Calculations on Sr2PbB3P3O15 (space group C2) (+1% uniaxial strain along [100]) with r2SCAN yield a volume of 11.8 Å³/atom.
Calculations on AlTa3 (space group Immm) with MACE-MPA-0 (machine-learned potential) yield a volume of 17.4 Å³/atom.
With r2SCAN, we obtain for Al3C2P2V (space group P-3m1) (constrained to the Ti3VC2P2 lattice) a density of states within about 0.4 eV of the Fermi level of 0.331 states/eV per atom.
Calculations on ordered Mg0.5Zn0.5PbS2 (space group I-4) (3 GPa) with PBEsol yield a volume of 21.6 Å³/atom.
Calculations on S4WZr (space group P2/m) with rev-vdW-DF2 yield a density of states within about 0.2 eV of the Fermi level of 0.531 states/eV per atom, a shear modulus (Hill average) of 34.63 GPa, a Young's modulus (Hill average) of 83.08 GPa and a Poisson's ratio (Hill average) of 0.200.
Calculations on MoPt4Ta (space group Pmmm) with r2SCAN yield a volume of 15.5 Å³/atom.
With r2SCAN, we obtain for CdAl2O4 (space group Imma) (+3% biaxial strain in the (001) plane) a mean electron effective mass of 0.31 m_e.
With r2SCAN, we obtain for ordered Ta1.5Nb0.5WRu (space group Pmm2) a lattice constant a of 3.191 Å, a lattice constant b of 6.383 Å, a lattice constant c of 6.395 Å, a density of 15.37 g/cm³ and a mean distance to the nearest neighbour of 2.760 Å.
With DD-RSH-CAM, we obtain for C52H32N6 (space group P-1) (1 GPa) a calculated band gap of 3.58 eV.
With PBEsol, we obtain for ordered Rb0.5K0.5HI2 (space group I4) a mean electron effective mass of 0.29 m_e.
Calculations on Mg2GaBiO6 (space group R3) with MACE-MPA-0 (machine-learned potential) yield a shear modulus (Hill average) of 69.21 GPa, a Young's modulus (Hill average) of 180.2 GPa, an elastic constant C11 of 261.4 GPa, an elastic constant C12 of 113.7 GPa, an elastic constant C13 of 93.16 GPa and an elastic constant C33 of 243.6 GPa.
With r2SCAN, we obtain for Cr4ZnGa (space group P4/nmm) (remark: not the ground state; doubtful) a formation energy of 0.11 eV/atom.
With r2SCAN, we obtain for Ge3Si3C2 (space group Pmm2) (-3.6% uniaxial strain along [001]) a volume of 15.6 Å³/atom.
Calculations on Ni2ReRh5 (space group I4/mmm) with PBEsol+DMFT yield a largest lasting moment of a d shell in the paramagnet of 0.262 μB, a largest instantaneous moment of a d shell of 1.299 μB and a mass enhancement of the quasiparticles of 1.542.
With LDA, we obtain for TaHg3 (space group P-6m2) a density of states within about 0.2 eV of the Fermi level of 0.553 states/eV per atom and a mean Fermi velocity of 4.601 10⁵ m/s.
Calculations on Au2Cr (space group I4/mmm) (uniaxial [001] strain of +2.4%) with r²SCAN+rVV10 yield a volume of 16.7 Å³/atom.
Calculations on La2NiCu (space group Fm-3m) with HSE06 (remark: doubtful: it includes the strain energy of another functional's geometry) yield a formation energy of -0.19 eV/atom.
With MS1, we obtain for Ce2Cl2Ge (space group P-3m1) a density of states within about 0.2 eV of the Fermi level of 0.798 states/eV per atom, a spin polarisation near the Fermi level of 98.09 % and a largest spin moment on one atom of 0.907 μB.
With rev-vdW-DF2, we obtain for MgO6Sn5 (space group P4mm) (3 GPa) (remark: doubtful: the gap is so narrow that the bands may be inverted) a mean electron effective mass of 0.30 m_e.
Calculations on O4Pb3 (space group Pbam) (-1% (001) biaxial strain) with PBEsol yield a mean electron effective mass of 0.58 m_e.
Calculations on PtSe6TaTi (space group Cm) (1 GPa) with TM yield a calculated band gap of 0.00 eV.
With r²SCAN-L, we obtain for Cr3B4 (space group Immm) (at 8 GPa) a density of states within about 0.2 eV of the Fermi level of 0.630 states/eV per atom.
With r²SCAN+D4, we obtain for C8H4P2 (space group P21/c) a hole mass (harmonic mean over directions) of 1.599 m_e.
With WC, we obtain for Ba3Ag2P4 (space group C2/m) a calculated band gap of 0.00 eV.